Simulation summary

r²SCAN predicts that orthorhombic Ge$_2$N$_2$S in No. 36 has an electron effective mass of 0.34 m_e.